1. cadmium sulfide CdS (P63mc), P = 10 GPa: r2SCAN+D3(BJ) mean clamped-ion dielectric constant 5.463, polarization-averaged long-wavelength refractive index 2.337; vs measured: CdS (phase not stated) at ambient pressure: refractive index 2.5 (average index, visible); CdS (wurtzite, P63mc) at ambient pressure: electronic permittivity 5.4
2. MgZnSiS4 (Imma): r²SCAN (remark: doubtful) mean clamped-ion dielectric constant 6.289, polarization-averaged long-wavelength refractive index 2.508
3. strontium palladium bromide SrPdBr6 (R-3): N12 (remark: doubtful) mean clamped-ion dielectric constant 6.606, polarization-averaged long-wavelength refractive index 2.570
4. Li2Ga2SeS3 (C2): GGA-PBEsol mean clamped-ion dielectric constant 5.293, polarization-averaged long-wavelength refractive index 2.301
5. strontium oxide SrO (P63mc), at the lattice parameters of BaO: EV93 mean clamped-ion dielectric constant 3.225, polarization-averaged long-wavelength refractive index 1.796, optical birefringence (extraordinary minus ordinary) 0.064; vs measured: unstrained SrO (Fm-3m): electronic permittivity 3.31 (square of refractive index, labelled sodium D line), refractive index 1.87 (average index)
6. rubidium lithium tin chloride RbLiSnCl6 (P312), P = 2 GPa: BLYP mean clamped-ion dielectric constant 2.827, polarization-averaged long-wavelength refractive index 1.681, optical birefringence (extraordinary minus ordinary) -0.072
7. HgMg3Te3Se (R3m): LDA (remark: doubtful) mean clamped-ion dielectric constant 7.259, polarization-averaged long-wavelength refractive index 2.694
8. KRb3Tl4S4 (P3m1): GGA-PBEsol mean clamped-ion dielectric constant 5.748, polarization-averaged long-wavelength refractive index 2.398
9. double perovskite Ba2ScSbO6: GGA-PBEsol mean clamped-ion dielectric constant 4.610, polarization-averaged long-wavelength refractive index 2.147, optical birefringence (extraordinary minus ordinary) 0.000
10. CsCaCO3F (P-6m2), at the lattice parameters of CsPbCO3F: EV93 mean clamped-ion dielectric constant 2.424, polarization-averaged long-wavelength refractive index 1.557, optical birefringence (extraordinary minus ordinary) -0.116
11. BeCdSSe (R3m): HLE16 mean clamped-ion dielectric constant 4.936, polarization-averaged long-wavelength refractive index 2.222
12. strontium calcium magnesium oxide Sr2CaMgO4 (I-4m2): GGA-PBEsol mean clamped-ion dielectric constant 3.845, polarization-averaged long-wavelength refractive index 1.961, optical birefringence (extraordinary minus ordinary) -0.021
13. NaLuBi2O6 (R3): r²SCAN (remark: doubtful) mean clamped-ion dielectric constant 5.973, polarization-averaged long-wavelength refractive index 2.444
14. NaLi2Ac3Sb3H3 (R3): AK13 mean clamped-ion dielectric constant 9.302, polarization-averaged long-wavelength refractive index 3.050
15. TeSe3O8 (C2): r²SCAN mean clamped-ion dielectric constant 4.629, polarization-averaged long-wavelength refractive index 2.151
16. KInS (P21/m): GGA-PBEsol (remark: doubtful) mean clamped-ion dielectric constant 7.562, polarization-averaged long-wavelength refractive index 2.750
17. In2S2Se (I41md): r²SCAN mean clamped-ion dielectric constant 4.655, polarization-averaged long-wavelength refractive index 2.158, optical birefringence (extraordinary minus ordinary) -0.056
18. SbInO3 (R3c): r²SCAN (remark: doubtful) mean clamped-ion dielectric constant 4.095, polarization-averaged long-wavelength refractive index 2.024, optical birefringence (extraordinary minus ordinary) -0.066
19. MgCdSeS (Pc): r²SCAN mean clamped-ion dielectric constant 5.115, polarization-averaged long-wavelength refractive index 2.262
20. cesium gold copper arsenide Cs4AuCuAs2 (C2/m), P = 8 GPa: r²SCAN (remark: doubtful) mean clamped-ion dielectric constant 8.180, polarization-averaged long-wavelength refractive index 2.860
21. K4SeS5 (Cm): GGA-PBEsol (remark: doubtful) mean clamped-ion dielectric constant 4.987, polarization-averaged long-wavelength refractive index 2.233
22. lead tin oxide PbSnO3 (R-3): LDA mean clamped-ion dielectric constant 4.454, polarization-averaged long-wavelength refractive index 2.111, optical birefringence (extraordinary minus ordinary) -0.095
23. B3 BeTe: GGA-PBEsol mean clamped-ion dielectric constant 7.535, polarization-averaged long-wavelength refractive index 2.745, optical birefringence (extraordinary minus ordinary) 0.000; vs measured: electronic permittivity 7 (zinc blende, 298 K, infrared reflection), refractive index 2.65 (at 589 nm)
24. YAgSSe (Cmm2), uniaxial strain ∥ [010]: +0.75%: GGA-PBEsol (remark: doubtful) mean clamped-ion dielectric constant 9.082, polarization-averaged long-wavelength refractive index 3.014